Calculations on tialite (dialuminium titanium pentaoxide) (+2% axial strain along [001] at fixed cross-section) with r²SCAN yield a hole effective mass (harmonic mean over directions) of 1.095 m₀, a ΔE vs. the undeformed cell of 3.443 meV atom⁻¹ and a longitudinal stress in uniaxial tension (+) or compression (−) of 5.722 GPa.
With rMS-RPBEl, we obtain for the Ta-Nb-Co-Al compound TaNb<sub>2</sub>Co<sub>2</sub>Al<sub>7</sub> (Cm) (+0.75% uniaxial deformation along [010]) a density of electronic states g(E) within roughly 0.4 eV on either side of the Fermi level of 0.630 states/eV per atom.